{"compound": "methylated amorphous SiO2 (a model of SiOCH), with 2.8 Si-CH3 and 1.4 OH per nm²", "system": "reaction O-H* + Ru(chd)(CO)3 → O-Ru(CO)3(chd·H)* (Ru(chd)(CO)3 = tricarbonyl(1,3-cyclohexadiene)ruthenium) at a full inhibitor layer of bis(dimethylamino)dimethylsilane (bound by SiMe2(NMe2)2 + H* → SiC4H12N* + C2H7N; 0.7 per nm²), 1.45 nm² cell", "method": "rev-vdW-DF2//r2SCAN+rVV10", "remark": "not checked against measurements; from a constrained structure, not a true saddle; one patch of a glass that a learned potential made; the slab may have a lower form", "ΔETS (vs. separated reactants) [eV]": 2.78, "transition-state energy relative to the adsorbed state [eV]": 3.34, "shift of the transition-state energy by the inhibitor, inhibited less uninhibited surface, each at its best site [eV]": 2.12}
{"compound": "amorphous Si3N4 with 4.3 NH2 and 4.3 NH per 100 Å² of surface", "system": "reaction RuO4 → RuO4* (in which the surface's Si-N bond parts) at a full inhibitor layer of acetic acid (bound by AcOH + NH2* → C2H3O2* + NH3; 4.3 per nm²), 1.16 nm² surface unit cell", "method": "r2SCAN+rVV10", "remark": "not checked against measurements; from a constrained structure, not a true saddle; its edge-sharing tetrahedra may be unusually reactive; its electronic state is in doubt; one patch of a glass that a learned potential made; the slab has a lower form", "ΔETS (vs. separated reactants) [eV]": 3.45, "transition-state energy relative to the adsorbed state [eV]": 4.12, "shift of the transition-state energy by the inhibitor, inhibited less uninhibited surface, each at its best site [eV]": 3.05}
{"compound": "bare Ru(0001)", "system": "reaction [C6H13S]* + Ru(EtCp)2 → EtCp* + [C6H13S]Ru(EtCp) (Ru(EtCp)2 = bis(ethylcyclopentadienyl)ruthenium) at a full inhibitor layer of hexanethiol (bound by HexSH → C6H13S* + ½ H2; 5.7 per nm²), 1.57 nm² cell", "method": "rev-vdW-DF2//r2SCAN+rVV10", "remark": "not checked against measurements; an inhibitor lifts off the surface, over an unknown barrier; from a constrained structure, not a true saddle", "ΔETS (vs. separated reactants) [eV]": 6.89, "transition-state energy relative to the adsorbed state [eV]": 7.25}
{"compound": "bare (110) face of tungsten", "system": "reaction [CH3S]* + Hf(NMe2)4 → NMe2* + [CH3S]Hf(NMe2)3 (Hf(NMe2)4 = tetrakis(dimethylamido)hafnium) at a full inhibitor layer of methanethiol (bound by MeSH → CH3S* + ½ H2; 8.1 per nm²), less one molecule per cell,, 1.48 nm² surface unit cell", "method": "rev-vdW-DF2//r2SCAN+rVV10", "remark": "not checked against measurements; an inhibitor lifts off the surface, over an unknown barrier; from a constrained structure, not a true saddle; the reference layer relaxed to a lower form", "ΔETS (vs. separated reactants) [eV]": 2.80, "transition-state energy relative to the adsorbed state [eV]": 3.47}